silicon [No. 227], substitutional Te on the Si site at the 90° Shockley partial dislocation, Burgers vector 1/6⟨112⟩, line along ⟨110⟩, glide plane (111), core structure: glide set, with the double-period reconstruction, one defect per 15.4 Å of line
functional: DFT-r2SCAN
remark: this method missed its lab check
binding energy to the dislocation (positive if they attract, Fermi level at mid-gap, charge +1 at the core and +2 in the bulk): 0.72 eV
binding energy to the dislocation (positive if they attract, charge +2): 0.40 eV
binding energy to the dislocation (positive if they attract, charge +1): 0.76 eV
binding energy to the dislocation (positive if they attract, charge 0): 1.01 eV